Computed values

PBEsol on HSE06 geometries gives Au on Si's site next to interstitial F in diamond cubic Si in Fd-3m (charge +1, spin 1/2, about Cs symmetry) a net spin on all the Au atoms of 0.10 electrons, a net spin on all the F atoms of 0.01 electrons and a net spin on all the Si atoms of 0.89 electrons.